Computed values

Crystal & Symmetry & Case & Theory & Remark & Ionization potential [eV] \\
\hline
TlPO$_3$ & P2$_1$/c & (001)-oriented surface, thickness t = 12.1 Å & HSE12s & - & 7.59 \\
TiSiO$_4$ & P6$_3$mc & (10-10)-oriented surface, thickness t = 4.8 Å & HSE06 & - & 7.30 \\
lithium tin bromide (LiSnBr$_3$) & - & sheet & TASK & - & 6.81 \\
Ba$_2$Bi$_2$O$_2$Te$_3$ & C2/m & (010)-oriented surface, thickness t = 4.3 Å & LDA & - & 4.93 \\
Sn$_4$GeSe$_5$ & I4 & (100)-oriented surface, thickness t = 13.9 Å & HISS & - & 4.49 \\
Fr2AgAuCl6 & I4/mmm & (100) surface, 3.6 Å film & PBEsol & - & 6.20 \\
barium nickel fluoride (BaNiF$_6$) & - & (11-20) film, ~11 Å thick & HSE12 & - & 11.06 \\
magnesium cadmium zinc sulfide (MgCd$_2$ZnS$_4$) & R3m & (11-20)-oriented surface, thickness t = 6.0 Å & HSE06 & - & 6.62 \\
SnGeSSe$_3$ & P2$_1$/m & sheet, 2 layers thick & r2SCAN+D3(BJ)-ATM & - & 6.13 \\
CoTeI & C2/m & sheet, 2 layers thick & LDA & - & 4.77 \\
SrSeO$_4$ & Cmcm & (001)-oriented surface, thickness t = 11.3 Å & r2SCAN+D3(BJ)-ATM & - & 7.57 \\
Pb4SSeTe2 & Cm & (010) surface, 4.4 Å film & sX-LDA & - & 5.03 \\
tetragonal perovskite CsSrCl$_3$ & - & (100)-oriented surface, thickness t = 3.9 Å & r2SCAN & - & 6.67 \\
Pb$_5$STe$_4$ & C2/m & (010)-oriented surface, thickness t = 4.5 Å & rev-vdW-DF2 & - & 4.54 \\
calcium indium nitride (Ca$_3$InN$_3$) & P6$_3$/m & (0001)-oriented surface, thickness t = 7.5 Å & r2SCAN+SOC & - & 4.08 \\
lithium silver chloride (LiAg$_3$Cl$_4$) & I-42m & (100)-oriented surface, thickness t = 5.8 Å & HISS+SOC & - & 8.49 \\
MgZn2S2Se & Imm2 & (100) surface, 5.8 Å film & r2SCAN & - & 6.04 \\
Y$_2$S$_2$Se & Immm & (100)-oriented surface, thickness t = 12.0 Å & HSE06 & - & 5.26 \\
Sr$_5$N$_2$S$_2$ & C2/m & (100)-oriented surface, thickness t = 11.3 Å & PBEsol & - & 3.14 \\
InGa3PAs3 & R3m & (11-20) surface, 4.0 Å film & SOGGA & - & 5.26 \\
lithium magnesium hydride (LiMgH$_3$) & R-3 & (11-20)-oriented surface, thickness t = 7.4 Å & PBEsol & - & 5.32 \\
rubidium mercury oxide (Rb$_2$HgO$_2$) & I4/mmm & (110)-oriented surface, thickness t = 5.8 Å & r2SCAN+D4 & - & 3.79 \\
HfSiC2 & Pmc21 & (010) surface, 12.4 Å film & HSE06 & - & 3.96 \\
InAl$_2$P$_2$Sb & P3m1 & (11-20)-oriented surface, thickness t = 8.1 Å & HSE06 & - & 5.27 \\
Fr-Pb-Bi compound FrPbBi & Imm2 & (100)-oriented surface, thickness t = 10.3 Å & HSE06 & - & 3.44 \\
magnesium tin oxide (MgSn$_3$O$_4$) & - & sheet & LAK & - & 5.22 \\
MoSSe & R3m & sheet, 2 layers thick & LDA & doubtful & 4.91 \\
indium bromide (InBr$_2$) & Pnna & (001)-oriented surface, thickness t = 15.5 Å & PBEsol & - & 6.31 \\
Sb$_6$STe$_8$ & - & neutral Te vacancy (site 2 of 3) in a sheet, 30 atoms per supercell & r2SCAN+D3(BJ) & doubtful & 5.22 \\
K4AgCl5 & I4 & (110) surface, 13.5 Å film & r2SCAN & - & 4.72 \\
Ba-Ca-Sn compound BaCaSn & - & (001) film, ~10 Å thick & LDA & - & 2.61 \\
InGaSTe & P-3m1 & sheet, 2 layers & r2SCAN+D3(BJ) & - & 4.88 \\